First-principles data

crystal	space group	system	method	remark	dissociation barrier of adsorbed N2 (r2SCAN) [eV]	final-state energy for N2 dissociation onto adjacent sites (r2SCAN) [eV]
Li-Al compound Li8Al	#139	(1 1 0) facet	r²SCAN	on (110), next to Al and Li	0.16	-3.43